Simulation summary

RPBE ΔSCF on r2SCAN+rVV10 geometries predicts that a surface Ru atom (bonded to O and 9 Ru; 1.1 Å below the surface's top heavy atom; one of 12 alike) of Ru(0001), with a quarter layer of O in hcp hollows (2×2) has a Ru 3d5/2 BE (vs. EF, one-point calibration to experiment) of 280.07 eV and a Ru 3d5/2 core-level shift with respect to the substrate line of 0.08 eV.